Simulation summary

formula	space group	case	functional	remark	formation enthalpy [eV]
Pt3S4Te2	C2/m, #12	neutral S vacancy, 27-atom cell, from the pure elements	SCAN+rVV10	doubtful: it includes the strain energy of another functional's geometry	2.21
CuAsO2	-	neutral O vacancy in a sheet, 32-atom cell, from the pure elements	MACE-MPA-0+D3(BJ) (machine-learned potential)	-	3.22
Rh5FeTi2B2	P4/mbm, #127	neutral Rh vacancy (4-fold site), 40-atom cell, from the pure elements	HSE06	doubtful: it includes the strain energy of another functional's geometry	2.48
Pt3Ir	Pm-3m, #221	neutral Ir-on-Pt antisite, 32-atom cell, Ir-rich	r2SCAN	-	0.19